Q: What does PBEsol on rescaled r2SCAN geometries give for (111) cleavage through a layer of substitutional Ti on Ir sites in iridium (Fm-3m, #225) (3.91 Ti per nm² or 1 per 4 primitive cells of the plane, neutral cell, cut between atomic planes 2.22 Å apart) (remark: not checked against measurements)?
A: The relaxed cleavage energy (sum over both faces) is 5.57 J m⁻².